First-principles data

r²SCAN's bands fitted to HSE06's (with spin-orbit coupling) run on monoclinic HgZn2Te3 (Cc, No. 9) finished: input bandgap (HSE06+SOC) = 1.06 eV